## RbMo6Se7 (R-3)
r²SCAN results
electric field gradient Vzz at Rb: 1.43 ×10²¹ V/m²
electric field gradient asymmetry η at the rubidium nucleus: 0.00
Rb quadrupolar coupling constant CQ (absolute value): 4.61 MHz
highest Rb NQR frequency: 2.30 MHz

## Bi2CuScS5 (Cmc21)
r²SCAN results
electric field gradient Vzz at Cu: -0.97 ×10²¹ V/m²
electric field gradient asymmetry η at the copper nucleus: 0.38
Cu quadrupolar coupling constant CQ (absolute value): 5.17 MHz
highest Cu NQR frequency: 2.65 MHz
electric field gradient Vzz at Sc: 1.03 ×10²¹ V/m²
electric field gradient asymmetry η at the scandium nucleus: 0.09

## ErRh3B (Pm-3m)
r²SCAN results
electric field gradient Vzz at Er: 0.00 ×10²¹ V/m²
electric field gradient Vzz at Rh: -3.80 ×10²¹ V/m²
electric field gradient asymmetry η at the rhodium nucleus: 0.00
electric field gradient Vzz at B: 0.00 ×10²¹ V/m²

## CaSnF6 (P312)
r²SCAN results
electric field gradient Vzz at Ca: -1.45 ×10²¹ V/m²
electric field gradient asymmetry η at the calcium nucleus: 0.00
Ca quadrupolar coupling constant CQ (absolute value): 1.43 MHz
highest Ca NQR frequency: 0.307 MHz
electric field gradient Vzz at Sn: -2.27 ×10²¹ V/m²
electric field gradient asymmetry η at the tin nucleus: 0.00

## Fr4HgP2 (R-3m)
r²SCAN+rVV10 results
electric field gradient Vzz at P: 5.30 ×10²¹ V/m²
electric field gradient asymmetry η at the phosphorus nucleus: 0.00

## BiAsO4 (Pmn21)
r²SCAN results
electric field gradient Vzz at Bi: -17.9 ×10²¹ V/m²
electric field gradient asymmetry η at the bismuth nucleus: 0.54
Bi quadrupolar coupling constant CQ (absolute value): 183 MHz
highest Bi NQR frequency: 29.7 MHz
electric field gradient Vzz at As: 5.39 ×10²¹ V/m²
electric field gradient asymmetry η at the arsenic nucleus: 0.61

## strontium hexafluorozirconate (Fm-3m)
r²SCAN results
electric field gradient Vzz at Sr: 0.00 ×10²¹ V/m²
electric field gradient Vzz at Zr: 0.00 ×10²¹ V/m²
electric field gradient Vzz at F: 3.51 ×10²¹ V/m²
electric field gradient asymmetry η at the fluorine nucleus: 0.00

## BaPb2(BO3)2 (P-3)
r²SCAN+rVV10 results
electric field gradient Vzz at Ba: -12.1 ×10²¹ V/m²
electric field gradient asymmetry η at the barium nucleus: 0.00
Ba quadrupolar coupling constant CQ (absolute value): 69.1 MHz
highest Ba NQR frequency: 34.5 MHz
electric field gradient Vzz at Pb: -35.4 ×10²¹ V/m²
electric field gradient asymmetry η at the lead nucleus: 0.00